DFT results

MS2 gives monoclinic F2NbO8VZr2 in Cm (remark: doubtful: it includes the strain energy of another functional's geometry) a formation energy referenced to the C2/m phases of ZrVO4F and ZrNbO4F of 15.24 meV per atom.